Calculated properties

We ran DFT-r2SCAN on W3Mn8Al (space group No. 156) and found that its W 5d partial density of states at the Fermi level per eV per W atom is 0.90, its Mn 3d partial density of states at the Fermi level per eV per Mn atom is 0.70 and its Al 3p partial density of states at the Fermi level per eV per Al atom is 0.15. When C24H32FeN8O4 (space group No. 2) is calculated with r²SCAN+rVV10, the number of electrons in occupied 2p states per C atom is 2.7, the occupied C 2p band center relative to the valence band maximum is -6.73 eV, the number of electrons in occupied 2p states per O atom is 4.7 and the occupied O 2p band center relative to the valence band maximum is -5.12 eV. When BaSF (space group No. 12) is calculated with DFT-r2SCAN, the electron effective mass at 9° from the normal to the bc plane is 1.3 m₀, the electron effective mass at 9° from the c axis is 2.6 m₀ and the b-axis electron effective mass is 5.2 m₀. When Ti7In3 (space group No. 12) is calculated with DFT-r2SCAN, the electronic DOS at the Fermi energy is 0.62 per eV per atom. When V8CN2 (space group No. 12) is calculated with DFT-r2SCAN (remark: metallic, and in good metals electrons carry most of the heat), the K/G is 2.28, the longitudinal sound velocity vL is 8.05 km/s, the speed of sound (transverse waves) is 4.24 km/s, the average elastic wave velocity vm is 4.74 km/s, the Debye temperature (ΘD) is 630 K and the minimum lattice thermal conductivity κ_min is 1.8 W/m·K. We ran r²SCAN + SOC on CsRb2Mg2Cl7 (space group No. 139) and found that its r2SCAN band gap with spin-orbit coupling is 5.50 eV. When NbRh6Pt2 (space group No. 12) is calculated with DFT-r2SCAN, the electric field gradient Vzz at Nb is 1.38 ×10²¹ V/m², the quadrupole asymmetry parameter for niobium is 0.23, the absolute value of the nuclear quadrupole coupling constant of niobium is 10.7 MHz and the max. NQR freq. (Nb) is 1.77 MHz. We ran r²SCAN+rVV10 shifted to the HSE06 gap on Li2In2Te3S (space group No. 5) and found that its refractive index n along [010] at λ = 589 nm is 2.76, its principal index of refraction at λ = 589 nm with vibration direction 46° from c is 2.78 and its refractive index at 589 nm in a direction 20° from the a axis is 2.86. We ran r²SCAN+U on MgFeRhO4 (space group No. 91) and found that its average partial charge on magnesium by Bader partitioning is 1.76 e, its average partial charge on iron by Bader partitioning is 1.81 e, its average partial charge on rhodium by Bader partitioning is 1.37 e and its average partial charge on oxygen by Bader partitioning is -1.23 e. When RbNaSiS3 (space group No. 2) is calculated with r²SCAN+rVV10, the number of electrons in occupied 4p states per Rb atom is 6.0, the occupied Rb 4p band center relative to the valence band maximum is -9.84 eV, the number of electrons in occupied 3p states per Si atom is 2.2, the number of electrons in occupied 3p states per S atom is 4.9 and the occupied S 3p band center relative to the valence band maximum is -1.76 eV. We ran DFT-r2SCAN on HfMnPt2 (space group No. 123) and found that its maximum sphere-projected spin moment is 3.84 μB. We ran r²SCAN+rVV10 on ZrTiTe4 (space group C2/m) and found that its E_form is -0.93 eV atom⁻¹. When NiMnFeS3 (space group No. 11) is calculated with r²SCAN+rVV10 (remark: metallic, and in good metals electrons carry most of the heat), the K/G is 1.54, the longitudinal sound velocity vL is 3.87 km/s, the speed of sound (transverse waves) is 2.28 km/s, the average elastic wave velocity vm is 2.53 km/s, the Debye temperature (ΘD) is 291 K and the minimum lattice thermal conductivity κ_min is 0.70 W/m·K. We ran DFT-r2SCAN on Ni2B (space group No. 2) and found that its resistivity × MFP, worst axis is 15.4 ×10⁻¹⁶ Ω m². When tetragonal Pt2MnGa is calculated with DFT-r2SCAN, the modulus of rigidity is 57.7 GPa, the Young's modulus is 157 GPa, the Poisson's ratio σ is 0.36, the volumetric mass density is 14.6 g/cm3, the B is 191 GPa and the A^U is 3.1. When CsAgC2 (space group No. 131) is calculated with r²SCAN shifted to the HSE06 gap, the static refractive index n(0) is 1.80, the electronic part of the relative permittivity (εel) is 3.25, the real refractive index (589 nm) is 1.87, the optical birefringence (λ → ∞) is 0.181, the birefringence at a wavelength of 589 nm is 0.218 and the Abbe value is 15.